Calculated properties

Hf-substituted rutile TiO₂ (1 Hf_Ti per 8-f.u. cell), commensurately strained (101) thin film on SnO₂, film space group P1, ideal rutile frame, monodomain, mechanically clamped (constant strain), 0 K by r²SCAN+rVV10 with PBEsol's Born charges and ε∞ (remark: this method missed its lab check; for one orientation of the dopants; the cell is polar, so this may be a frozen ferroelectric's response; undoped rutile TiO2 comes out much too soft) => lowest principal static k-value 80.9, intermediate principal value of the static permittivity tensor 116, largest principal static dielectric constant 185
perovskite (SrTiO₃)_8 cell with 1 Sr missing and Nb occupying 2 of the Ti positions, lowest-energy configuration found, zero stress, space group P2, pseudocubic axes a ≤ b ≤ c, single-domain response at 0 K and constant strain by GGA-PBEsol (remark: the same calculation in r2SCAN+rVV10 missed its lab check; a very soft mode makes the permittivity uncertain along one axis; the cell is polar, so this may be a frozen ferroelectric's response; omits the quantum motion that keeps real SrTiO3 non-polar) => lowest principal static k-value 76.8, intermediate principal value of the static permittivity tensor 338, largest principal static dielectric constant 580
CaTiO₃ (perovskite, 8 f.u. cell, 2 La in place of Ca, 2 Sc in place of Ti), single quasirandom supercell, lattice fixed at its zero-stress parameters, P1 symmetry, a ≤ b ≤ c in pseudocubic notation, single-domain state at 0 K by GGA-PBEsol (remark: the same calculation in r2SCAN+rVV10 missed its lab check; the perovskite cell's tilts and polarity may come from its cation order; functionals disagree on how polar it is; the cell is polar, so this may be a frozen ferroelectric's response; r2SCAN+rVV10 overestimates undoped CaTiO3's permittivity) => lowest principal static k-value 55.4, intermediate principal value of the static permittivity tensor 83.9, largest principal static dielectric constant 234
Ruddlesden-Popper Sr3Zr2O7, stress-free, space group Cmc21, the ideal Ruddlesden-Popper cell's axes a ≤ b, single domain at 0 K and fixed strain by r²SCAN+rVV10 with PBEsol's Born charges and ε∞ (remark: not checked against measurements) => lowest principal static k-value 18.2, intermediate principal value of the static permittivity tensor 26.9, largest principal static dielectric constant 35.1
rutile-phase TiO₂ containing 1 Zn and 1 W in place of Ti atoms per 8 formula units, configuration: lowest energy found, geometry: stress-free, space group: P1, axes: ideal rutile with a ≤ b, single domain, 0 K, fixed strain by GGA-PBEsol (remark: the same calculation in r2SCAN+rVV10 missed its lab check; a very soft mode makes the permittivity uncertain along one axis; functionals give different space groups; the cell is polar, so this may be a frozen ferroelectric's response; undoped rutile TiO2 comes out much too soft) => lowest principal static k-value 87.4, intermediate principal value of the static permittivity tensor 95.5, largest principal static dielectric constant 465
16-formula-unit rutile TiO₂ cell containing 1 Be in place of Ti and 1 more in interstitial positions, lowest arrangement found, stress-free, space group C2/m, the ideal rutile cell's axes a ≤ b, single domain at 0 K and fixed strain by DFT-LDA (remark: the same calculation in r2SCAN+rVV10 missed its lab check; the rutile cell is partly reconstructed; the rutile cell can't hold a distortion that may lower it; undoped rutile TiO2 comes out much too soft) => lowest principal static k-value 70.4, intermediate principal value of the static permittivity tensor 132, largest principal static dielectric constant 187
SrTiO₃ (perovskite, 8 f.u. cell, 4 La in place of Sr, 4 Al in place of Ti), one quasi-random cell, stress-free, space group Cc, pseudocubic axes a ≤ b ≤ c, single domain at 0 K and fixed strain by DFT-LDA (remark: the same calculation in r2SCAN+rVV10 missed its lab check; omits the quantum motion that keeps real SrTiO3 non-polar) => lowest principal static k-value 36.7, intermediate principal value of the static permittivity tensor 38.6, largest principal static dielectric constant 47.5
superlattice of alternating rutile TiO₂ and HfO₂ layers in the (001) orientation, 3 and 3 cation planes in turn, stress-free, space group Amm2, the ideal rutile cell's axes a ≤ b, single domain at 0 K and fixed strain by DFT-LDA (remark: the same calculation in r2SCAN+rVV10 missed its lab check; functionals give different space groups; the cell is polar, so this may be a frozen ferroelectric's response; undoped rutile TiO2 comes out much too soft) => lowest principal static k-value 63.1, intermediate principal value of the static permittivity tensor 71.0, largest principal static dielectric constant 540
perovskite NdInO3, stress-free, space group Pnma, pseudocubic axes a ≤ b ≤ c, single domain at 0 K and fixed strain by DFT-LDA => lowest principal static k-value 17.8, intermediate principal value of the static permittivity tensor 20.8, largest principal static dielectric constant 23.9
anatase TiO₂ co-doped with 1 B on Ti and 1 F on O sites per 8 formula units, most stable configuration found, cell and ions fully relaxed, P1 symmetry, ideal anatase axes (a ≤ b), single-domain response at fixed strain, T = 0 K by r²SCAN+rVV10 with PBEsol's Born charges and ε∞ (remark: this method missed its lab check; the cell is polar, so this may be a frozen ferroelectric's response) => lowest principal static k-value 24.2, intermediate principal value of the static permittivity tensor 35.6, largest principal static dielectric constant 48.0
rutile TiO2 with 2 Dy for Ti and 1 O vacancy in 16 formula units, lowest arrangement found, stress-free, space group P1, the ideal rutile cell's axes a ≤ b, single domain at 0 K and fixed strain by DFT-LDA (remark: the same calculation in r2SCAN+rVV10 missed its lab check; the rutile cell is partly reconstructed; the rutile cell can't hold a distortion that may lower it; the cell is polar, so this may be a frozen ferroelectric's response; undoped rutile TiO2 comes out much too soft) => lowest principal static k-value 35.3, intermediate principal value of the static permittivity tensor 72.4, largest principal static dielectric constant 180
perovskite SrTiO3 with 3 Ca for Sr in 8 formula units, one quasi-random cell, stress-free, space group Pm, pseudocubic axes a ≤ b ≤ c, single domain at 0 K and fixed strain by DFT-LDA (remark: the same calculation in r2SCAN+rVV10 missed its lab check; the perovskite cell's tilts and polarity may come from its cation order; the cell is polar, so this may be a frozen ferroelectric's response; omits the quantum motion that keeps real SrTiO3 non-polar) => lowest principal static k-value 128, intermediate principal value of the static permittivity tensor 181, largest principal static dielectric constant 273
perovskite (SrHfO₃)_8 cell with 1 O missing and Ca occupying 1 of the Hf positions, lowest-energy configuration found, zero stress, space group P1, pseudocubic axes a ≤ b ≤ c, single-domain response at 0 K and constant strain by GGA-PBEsol (remark: the same calculation in r2SCAN+rVV10 missed its lab check; the cell is polar, so this may be a frozen ferroelectric's response) => lowest principal static k-value 26.1, intermediate principal value of the static permittivity tensor 30.3, largest principal static dielectric constant 40.4
(La, Na) co-doped SrTiO₃ perovskite (1 La and 1 Na on Sr sites per 4 f.u.), lowest-energy configuration found, zero stress, space group P1, pseudocubic axes a ≤ b ≤ c, single-domain response at 0 K and constant strain by r²SCAN+rVV10 with PBEsol's Born charges and ε∞ (remark: this method missed its lab check; a very soft mode makes the permittivity uncertain along one axis; functionals disagree over twofold along one direction; functionals disagree on how polar it is; the soft mode is very sensitive to the pseudopotentials; the cell is polar, so this may be a frozen ferroelectric's response; its symmetry isn't settled; omits the quantum motion that keeps real SrTiO3 non-polar) => lowest principal static k-value 227, intermediate principal value of the static permittivity tensor 431, largest principal static dielectric constant 2130
Hf-substituted perovskite SrTiO₃ (1 Hf on Ti sites per 4 formula units), pseudomorphic (110) film on SrRuO₃, P1 structure, pseudocubic setting a ≤ b, monodomain, 0 K, strain held fixed by DFT-LDA (remark: the same calculation in r2SCAN+rVV10 missed its lab check; a very soft mode makes the permittivity uncertain normal to the film; for one orientation of the dopants; the cell is polar, so this may be a frozen ferroelectric's response; omits the quantum motion that keeps real SrTiO3 non-polar) => lowest principal static k-value 134, intermediate principal value of the static permittivity tensor 183, largest principal static dielectric constant 288
rutile TiO2, (101) film clamped to the lattice of RhO2, space group P21/c, the ideal rutile cell's axes, single domain at 0 K and fixed strain by GGA-PBEsol (remark: the same calculation in r2SCAN+rVV10 missed its lab check; functionals disagree over twofold along one direction; undoped rutile TiO2 comes out much too soft) => lowest principal static k-value 191, intermediate principal value of the static permittivity tensor 262, largest principal static dielectric constant 620
superlattice of alternating rutile TiO₂ and SiO₂ layers in the (100) orientation, cation planes per layer: 7/1, stress-free, SG P2/m, axes: ideal rutile, single domain, const. strain, T = 0 K by DFT-LDA (remark: the same calculation in r2SCAN+rVV10 missed its lab check; undoped rutile TiO2 comes out much too soft) => lowest principal static k-value 59.3, intermediate principal value of the static permittivity tensor 88.6, largest principal static dielectric constant 186
rutile-type TiO₂ with 1 substitutional Dy on the Ti sublattice and 1 interstitial H per 8-formula-unit cell, configuration: lowest energy found, geometry: stress-free, space group: P1, axes: ideal rutile with a ≤ b, single domain, 0 K, fixed strain by r²SCAN+rVV10 with PBEsol's Born charges and ε∞ (remark: this method missed its lab check; the cell is polar, so this may be a frozen ferroelectric's response; undoped rutile TiO2 comes out much too soft) => lowest principal static k-value 29.4, intermediate principal value of the static permittivity tensor 69.6, largest principal static dielectric constant 102
perovskite CaHfO3, (110) film at +2% biaxial strain, space group Pnma, pseudocubic axes a ≤ b, single domain at 0 K and fixed strain by r²SCAN+rVV10 with PBEsol's Born charges and ε∞ (remark: not checked against measurements) => lowest principal static k-value 23.4, intermediate principal value of the static permittivity tensor 24.1, largest principal static dielectric constant 49.1
rutile-phase TiO₂ containing 2 Sc and 2 Ta in place of Ti atoms per 8 formula units, lowest arrangement found, stress-free, space group Imma, the ideal rutile cell's axes a ≤ b, single domain at 0 K and fixed strain by r²SCAN+rVV10 with PBEsol's Born charges and ε∞ (remark: this method missed its lab check; a very soft mode makes the permittivity uncertain along one axis; functionals disagree on whether it's polar; undoped rutile TiO2 comes out much too soft) => lowest principal static k-value 33.4, intermediate principal value of the static permittivity tensor 69.2, largest principal static dielectric constant 1340
rutile-type TiO₂ with 1 substitutional Al on the Ti sublattice and 1 interstitial H per 8-formula-unit cell, configuration: lowest energy found, geometry: stress-free, space group: P1, axes: ideal rutile with a ≤ b, single domain, 0 K, fixed strain by r²SCAN+rVV10 with PBEsol's Born charges and ε∞ (remark: this method missed its lab check; undoped rutile TiO2 comes out much too soft) => lowest principal static k-value 71.1, intermediate principal value of the static permittivity tensor 88.8, largest principal static dielectric constant 131
CaTiO₃ (perovskite, 8 f.u. cell, 1 Ta in place of Ti, 1 N in place of O), lowest-energy configuration found, zero stress, space group P1, pseudocubic axes a ≤ b ≤ c, single-domain response at 0 K and constant strain by GGA-PBEsol (remark: the same calculation in r2SCAN+rVV10 missed its lab check; functionals disagree on how polar it is; the cell is polar, so this may be a frozen ferroelectric's response; r2SCAN+rVV10 overestimates undoped CaTiO3's permittivity) => lowest principal static k-value 121, intermediate principal value of the static permittivity tensor 209, largest principal static dielectric constant 333
Y-doped anatase TiO₂ with 2 Y on the Ti sublattice and 2 Li at interstitial sites per 8 f.u., lowest-energy config. found, stress = 0, SG P-1, ideal anatase axes, a ≤ b, single domain, const. strain, T = 0 K by r²SCAN+rVV10 with PBEsol's Born charges and ε∞ (remark: this method missed its lab check; the anatase cell is partly reconstructed) => lowest principal static k-value 23.9, intermediate principal value of the static permittivity tensor 31.6, largest principal static dielectric constant 46.7
rutile-phase TiO₂ containing 1 In and 1 Ta in place of Ti atoms per 8 formula units, configuration: lowest energy found, geometry: stress-free, space group: P1, axes: ideal rutile with a ≤ b, single domain, 0 K, fixed strain by r²SCAN+rVV10 with PBEsol's Born charges and ε∞ (remark: this method missed its lab check; a very soft mode makes the permittivity uncertain along one axis; functionals give different space groups; the cell is polar, so this may be a frozen ferroelectric's response; undoped rutile TiO2 comes out much too soft) => lowest principal static k-value 114, intermediate principal value of the static permittivity tensor 132, largest principal static dielectric constant 1060